DFT results

Sc2GaAl2As5 in Imm2 was studied in SevenNet-0 (machine-learned potential) (remark: without LO-TO splitting), where its highest-frequency Γ mode without LO–TO splitting equals 299 cm^-1. hexagonal close-packed La (under biaxial strain of -1.6% in the (0001) plane) was studied in PET-OMat-S (machine-learned potential) (remark: without LO-TO splitting), where its highest-frequency Γ mode without LO–TO splitting equals 44 cm^-1. Within SevenNet-l3i5 (machine-learned potential), Ag2HCl in R-3m (remark: without LO-TO splitting) is found to have a highest-frequency Γ mode without LO–TO splitting of 182 cm^-1. LaAl4 in I4/mmm (fixed SrAl4 cell) was studied in RPBE (remark: without LO-TO splitting), where its highest-frequency Γ mode without LO–TO splitting equals 343 cm^-1.